DFT results

With rVV10, we obtain for a Sn-on-In substitution (Sn_{In}) in InGa5S6 (P3m1, #156) (1 in every 4 substituted) (remark: doubtful: the moment doesn't fit the electron count, so bands are partly filled on this k-mesh) a computed largest Eg near the Fermi energy of 0.374 eV and a computed energy gap between occupied and unoccupied states of 0.000 eV. With BLYP, we obtain for the CsO4Br(001) surface (I41/amd, #141) (thickness t = 14.8 Å) an ionisation energy of 7.13 eV. With r2SCAN meta-GGA, we obtain for an In-on-Si substitution (In_{Si}) (8-fold site) in BaPd6Si4 (P-6m2, #187) (1 in every 12 substituted) a density of states N(E) averaged over approximately EF ± 0.4 eV of 0.385 states/eV per atom. With HSE06 hybrid DFT, we obtain for a C-on-P substitution (C_{P}) (next to 1 Al and 3 Ga) in Ga7AlN6P2 (Cm, #8) (1 in every 4 substituted) a computed largest Eg near the Fermi energy of 0.541 eV and a computed energy gap between occupied and unoccupied states of 0.000 eV. Calculations on a Ga-on-Tl substitution (Ga_{Tl}) (10-fold site) in Sr5Tl3 (Fmmm, #69) (1 in every 12 substituted) with HSE06 hybrid DFT yield a substitution energy E_sub of 0.44 eV. Calculations on the (11-20) surface of MgZrO3 (R-3) (8.0 Å film) with GGA-PBEsol yield an electron affinity of 2.82 eV. With HSE06 hybrid DFT, we obtain for Ta3NbMn2 (P4/mmm) a density of states N(E) averaged over approximately EF ± 0.2 eV of 0.376 states/eV per atom. With DFT-LDA, we obtain for the (100) surface of CaMg2Cu4 (I4/mmm) (16.4 Å film) an electron work function of 4.35 eV. Calculations on C16N8H48BrCl3 (P1, #1) with r2SCAN meta-GGA (remark: doubtful) yield a hole effective mass mh* harmonically averaged over directions of 4.973 m0. Calculations on Mn substituting for Sc in Sc2CrPt9 (P4/mmm) (1 in 4) with r2SCAN+rVV10 yield a density of states N(E) averaged over approximately EF ± 0.4 eV of 0.808 states/eV per atom, a DOS spin polarization near EF of 27.26 %, a total spin magnetic moment of the cell of 9.923 μ_B and a max. atomic spin moment ms of 4.210 μ_B. With PET-OMat-S (machine-learned potential), we obtain for the (101) surface of Ti5Rh4Pt (P4/mmm) (8.6 Å film) a γ_surf of 2.10 J/m2. With HSEsol, we obtain for a two-dimensional (2D) nanosheet of SnH2F2 (P21, #4) (2 monolayers) an electron affinity of 1.62 eV. With GGA-PBEsol, we obtain for a Fe-on-Nb substitution (Fe_{Nb}) (site 2 of 2) in a sheet of Nb2Mo3Se10 (1 in every 4 substituted) a density of states N(E) averaged over approximately EF ± 0.4 eV of 0.220 states/eV per atom, a DOS spin polarization near EF of -3.60 %, a total spin magnetic moment of the cell of 0.888 μ_B and a max. atomic spin moment ms of 0.166 μ_B. Calculations on the Pb3TeO4I2(010) surface (Amm2, #38) (thickness t = 5.7 Å) with HSE06 hybrid DFT yield a computed band gap of 2.93 eV. Calculations on Cs2K2HgSb2 (R-3m, #166) with DFT-LDA yield a computed minimum direct energy gap of 0.764 eV. Calculations on a P-on-As substitution (P_{As}) in Rb2SnAs2 (Ibam, #72) (1 in every 12 substituted) with HSE06 hybrid DFT yield a computed largest Eg near the Fermi energy of 1.509 eV and a computed energy gap between occupied and unoccupied states of 1.509 eV. With MACE-MPA-0 (machine-learned potential), we obtain for the PtCu3(100) surface (I4/mmm, #139) (thickness t = 5.6 Å) a γ_surf of 1.50 J/m2. With r2SCAN meta-GGA, we obtain for the Al2SiSe(110) surface (I-42d, #122) (thickness t = 10.1 Å) a ⟨dNN⟩ of 2.425 Å, an extent of the slab's atomic coordinates along the surface normal of 8.825 Å and a minimum distance between any two atoms of 2.386 Å. Calculations on Ca2Zn2As3 (P-1, #2) with HSE06 hybrid DFT yield a computed largest Eg near the Fermi energy of 0.824 eV and a computed energy gap between occupied and unoccupied states of 0.824 eV. With r2SCAN+rVV10, we obtain for a Pb-on-Pt substitution (Pb_{Pt}) in 1T-PtSe2 (P-3m1, #164) (1 in every 9 substituted) (remark: doubtful: it includes the strain energy of another functional's geometry) a substitution energy E_sub of 1.07 eV. With r2SCAN meta-GGA, we obtain for an Al-on-Ga substitution (Al_{Ga}) in WNi6Ga (P4/mmm, #123) (1 in every 4 substituted) a cell length a of 3.569 Å, a length of lattice vector c of 7.111 Å, a mean dopant–neighbour distance over the 12 closest atoms of 2.521 Å and a ΔV_atom/V_atom of -0.090 %. Calculations on the (11-20) surface of RbScTe2 (P63/mmc) (4.3 Å film) with GAM yield an electron affinity of 2.90 eV. Calculations on a two-dimensional (2D) nanosheet of Po2Bi2S (R-3m, #166) (2 monolayers) with r2SCAN+rVV10 yield an ionisation energy of 4.95 eV. With rev-vdW-DF2, we obtain for the (10-10) surface of NaN3 (R-3m) (6.3 Å film) a computed minimum direct energy gap of 2.246 eV. Calculations on a neutral Rh-on-Nb antisite in NbRhPtPd (I-4m2) (32-atom cell, from the pure elements) with r2SCAN meta-GGA yield a formation energy E_f of 2.17 eV. Calculations on Mg2Zn8Se2TeS7 (Pm, #6) with SevenNet-l3i5 (machine-learned potential) yield a transverse acoustic velocity vT in polycrystalline form of 2.354 km s⁻¹ and a θD from elastic constants of 279.0 K. Calculations on the Cs2K2OsO4(010) surface (C2/m, #12) (thickness t = 12.8 Å) with HSE06 hybrid DFT yield a computed band gap of 1.34 eV. Calculations on a two-dimensional (2D) nanosheet of MnCoS2 (P-4m2, #115) (3 monolayers) with r2SCAN+D3(BJ) yield a ⟨dNN⟩ of 2.161 Å, a thickness between the outermost atoms of 12.53 Å and a mean interlayer distance of 5.039 Å. With rev-vdW-DF2, we obtain for neutral Al on the Y site (Al_{Y}) in YScInAl (F-43m, #216) (32-atom supercell, referenced to the pure elements) (remark: doubtful: it includes the strain energy of another functional's geometry) a formation energy E_f of 1.10 eV. Calculations on a P-on-S substitution (P_{S}) (site 2 of 6) in a sheet of W4MoS6Te4 (1 in every 18 substituted) with GGA-PBEsol yield a total spin magnetic moment of the cell of 0.998 μ_B and a max. atomic spin moment ms of 0.170 μ_B. Calculations on neutral Nb on the vanadium site (Nb_{V}) in NbV2 (Fd-3m, #227) (24 atoms per supercell) with v2-sregTM yield a density of states N(E) averaged over approximately EF ± 0.4 eV of 1.208 states/eV per atom. With r2SCAN meta-GGA, we obtain for a neutral Ir vacancy in IrRhNiAl3 (P3m1) (36-atom cell, from the pure elements) a formation energy E_f of 1.65 eV.